Simulation summary

We ran r²SCAN on BaAg₂In₁₀ (space group No. 69) and found that its states at the Fermi level per eV per atom of its element (Ba 5d) is 0.34, its states at the Fermi level per eV per atom of its element (Ag 4d) is 0.043, its states at the Fermi level per eV per atom of its element (In 5s) is 0.11 and its states at the Fermi level per eV per atom of its element (In 5p) is 0.31.
We ran r²SCAN+rVV10 on Y₆Te₃Se₂ (space group No. 166) and found that its states at the Fermi level per eV per atom of its element (Y 4d) is 0.64, its states at the Fermi level per eV per atom of its element (Te 5s) is 0.008, its states at the Fermi level per eV per atom of its element (Te 5p) is 0.063 and its states at the Fermi level per eV per atom of its element (Se 4p) is 0.065.